Simulation summary

amorphous InGaZnO4 (cooled at 3 K/ps), Zn atom (bonded to 4 O; 3.87 Å from the defect) at an O vacancy (charge 0; the missing O was bonded to 1 Ga and 3 Zn; nearest metals Ga at 1.6 Å, Zn at 1.8 Å, Zn at 1.8 Å, Zn at 3.1 Å and Ga at 3.4 Å) by r2SCAN (remark: not checked against measurements; a learned potential made the glass; with the core hole its sign may differ) -> initial-state Zn 1s binding energy relative to the average for zinc in the defect-free film -0.28 eV, Zn 1s BE shift (initial state only, same atom, defective minus pristine) -0.04 eV